Calculated properties

Q: What does r2SCAN on r2SCAN+rVV10 geometries give for the adsorbed product of the step MeOH → OMe* + H* (MeOH dissociates at a bond to H) on Mo(110) with one threefold-site O atom per two top-layer Mo atoms (2×1 periodicity) (0.89 nm⁻² coverage) (remark: the product may have lower forms)?
A: The work function of the adsorbate-covered surface is 4.69 eV.

Q: What does r2SCAN on r2SCAN+rVV10 geometries give for reacted MeCHO (split into C2H3O (on Ru) and H (on Ru)) on clean (0001) surface of ruthenium (0.99 nm⁻² coverage) (remark: other products may be lower)?
A: The work function of the adsorbate-covered surface is 4.64 eV.